When BeZn2SeTe2 [P63mc] is calculated with DFT (LDA), the mh* (harmonic average over directions) is 0.266 mₑ.
We ran r2SCAN+rVV10 on Na2V2Br5Cl [Amm2] (remark: not the ground state; doubtful) and found that its mh* (harmonic average over directions) is 2.510 mₑ.
We ran DFT-r2SCAN on BeCaP2Sr [Cmc21] and found that its mh* (harmonic average over directions) is 0.426 mₑ.
We ran mTASK on BaSr2As2 [P-3m1] (remark: doubtful) and found that its mh* (harmonic average over directions) is 1.532 mₑ.
When In2MgSSe3 [P1] is calculated with r2SCAN+D3(BJ), the mh* (harmonic average over directions) is 0.469 mₑ.
We ran rVV10 on MgS2Sn [P63mc] and found that its mh* (harmonic average over directions) is 0.799 mₑ, its Voigt–Reuss–Hill shear modulus is 12.36 GPa, its VRH Young's modulus is 33.62 GPa, its elastic stiffness constant C11 is 60.83 GPa and its elastic stiffness constant C12 is 36.50 GPa.
When AuInTe2 [P1] is calculated with optB88-vdW, the mh* (harmonic average over directions) is 0.963 mₑ.
We ran LMBJ on GeMoO8Y2 [I-4] (remark: doubtful) and found that its mh* (harmonic average over directions) is 4.787 mₑ.